DFT results

rhombohedral In₂ZnS₄ (R3m, No. 160) by SevenNet-l3i5+D3(BJ) (machine-learned potential) → ΔHf -0.67 eV/atom
RhPtMo₂ (I4/mmm, No. 139) by optPBE-vdW → ΔHf -0.25 eV/atom